Computed values

At the DFT-PBEsol level, the (010) surface of RbNa4I5 (C2/m) (9.3 Å film) shows a surface energy σ of 0.19 J m⁻².
At the DFT-r2SCAN level, a v_Zr[0] center in ZrCrB (#129) (supercell size: 24 atoms, reference: pure elements) shows an E_form of 4.71 eV.
At the DFT-HSE06 level, MgY₂HfO₆ (#14) shows a computed largest energy gap near the Fermi level of 6.503 eV and a computed E_gap (HOMO-LUMO) of 6.503 eV.
According to HSEsol, Ge substituting for Bi in Ca5Bi3 (P63/mcm) (1 in 12) has a DOS near E_F (about ±0.4 eV) of 0.213 states/eV per atom.
At the DFT-HSE06 level, a neutral As interstitial in Ga8P3As5 (P2) (32-atom cell) shows a computed largest energy gap near the Fermi level of 0.525 eV, a computed E_gap (HOMO-LUMO) of 0.521 eV, a total spin moment per cell of 1 Bohr magnetons and a max. atomic spin moment m_s of 0.169 Bohr magnetons.
According to DFT-HSE06, a neutral Al vacancy (5-fold site) in LaAg2Al2 (P4/nmm) (40-atom cell, from the pure elements) (remark: doubtful: it includes the strain energy of another functional's geometry) has an E_form of 1.42 eV.
At the vdW-DF level, an O_N center (next to 4 Hf and 2 W) in HfW₃N₂ (#99) (substitution level 1/8) (remark: doubtful: it includes the strain energy of another functional's geometry) shows an energy of substitution of -1.27 eV.
According to SevenNet-l3i5 (machine-learned potential), an As_Te center in Mg₃Se₂Te (#9) (substitution level 1/8) has an energy of substitution of 1.02 eV.
At the DFT-HSE06 level, half-Heusler TiIrAs shows a computed band gap E_g of 1.59 eV.
According to DFT-PBEsol, a (101)-oriented RhIn₂ surface (#140) (thickness t = 10.7 Å) has a mean nearest-neighbour distance of 2.674 Å, a slab thickness between the outermost nuclei of 9.313 Å and a closest atom–atom distance of 2.635 Å.
According to r2SCAN+rVV10, a Zn_Cu center (4-fold site) in SrCu₇O₁₂ (#204) (substitution level 1/14) (remark: doubtful: it includes the strain energy of another functional's geometry) has an energy of substitution of -0.80 eV.
At the DFT-r2SCAN level, a (001)-oriented Pd₈AuIn₂ surface (#71) (thickness t = 12.0 Å) shows a surface energy σ of 1.52 J m⁻².
According to DFT-r2SCAN, a v_Ba[0] center in BaSrPdAg (#216) (32-atom supercell) has an average displacement of first-nearest-neighbor atoms away from the defect site of 0.165 Å and a maximum change in position of a host atom of 0.319 Å.
According to r2SCAN+D3(BJ), a (10-10)-oriented ScNb₂B₆ surface (#191) (thickness t = 13.9 Å) has a DOS near E_F (about ±0.2 eV) of 0.195 states/eV per atom.
At the DFT (LDA) level, a (10-11)-oriented TiNi₆Ge₆ surface (#191) (thickness t = 11.3 Å) shows a magnetization M of 0.00 μB per atom.
At the DFT-r2SCAN level, the (101) surface of Rh3Si (I4/mcm) (8.6 Å film) shows a surface energy σ of 2.07 J m⁻².
At the SevenNet-0 (machine-learned potential) level, a Pu_Rh[0] center in PuRh₃ (#221) (32-atom host supercell, Pu-rich regime) shows an E_form of 0.18 eV.
According to rMS-RPBEl, a (11-20)-oriented NaZr₂AsTe₂ surface (#166) (thickness t = 5.9 Å) has a WF of 3.81 eV.
According to DFT-PBEsol, a v_Mn[0] center in Ba₂MnS₃ (#62) (supercell size: 48 atoms, reference: pure elements) (remark: not the ground state) has an E_form of 1.67 eV.
At the DFT-PBEsol level, a (11-20)-oriented NiAgF₂ surface (#166) (thickness t = 5.8 Å) shows a max. atomic spin moment m_s of 1.645 Bohr magnetons.
According to rev-vdW-DF2, a two-dimensional structure of InGe₆Te₈ (#148) (2 monolayers) has a WF of 5.24 eV.
At the HSEsol level, a Pb_Nb center in NbS (#156) (substitution level 1/18) shows a DOS near E_F (about ±0.4 eV) of 0.488 states/eV per atom.
According to PBEsol+D3, a (010)-oriented β-NaGaO₂ surface (thickness t = 10.8 Å) has an E_vac − E_CBM of 3.21 eV.
At the DFT-PBEsol level, a v_Mo[0] center (site 2 of 3) in Mo₇Ag (#123) (32-atom supercell) shows a DOS near E_F (about ±0.4 eV) of 0.880 states/eV per atom.
According to DFT-PBEsol, neutral antisite vanadium on the Nb sublattice in Nb₂VW (#123) (supercell size: 32 atoms, reference: pure elements) (remark: not the ground state; doubtful) has an E_form of 0.16 eV.
According to EV93, the (110) surface of CsCl2 (I4/mmm) (10.0 Å film) has a valence band maximum below the vacuum level of 5.64 eV.
According to DFT-HSE06, a (100) film of Fe2Pd8Ag (about 13 Å thick (on the ordered crystal's own axes), with Mn for the outermost Fe) has a magnetization M of 0.93 μB per atom.
At the DFT-PBEsol level, a (001)-oriented film of FeCo₆Ni₂ (~10 Å thick, indexed on the ordered crystal's axes) shows a DOS near E_F (about ±0.2 eV) of 1.193 states/eV per atom, a spin polarization around the Fermi energy of -68.92 % and a max. atomic spin moment m_s of 2.436 Bohr magnetons.
According to DFT-r2SCAN, a Pt_Ni center in Ir₂NiCu₂Al₃ (#35) (substitution level 1/4) has a DOS near E_F (about ±0.4 eV) of 0.441 states/eV per atom.
At the OFR2 level, FeCo₃B₄ (#36) shows a magnetization M of 0.11 μB per atom.
According to DFT-r2SCAN, a S_Te center in FrKAg₂Te₂ (#164) (substitution level 1/8) has an energy of substitution of 0.13 eV.
At the DFT-r2SCAN level, a (110)-oriented Hf₂CN surface (#129) (thickness t = 9.1 Å) shows a mean nearest-neighbour distance of 2.196 Å, a slab thickness between the outermost nuclei of 7.024 Å and a closest atom–atom distance of 2.096 Å.